First-principles data

IrF3 in R-3c; mBJ (remark: doubtful); conduction-band effective mass 2.32 m_e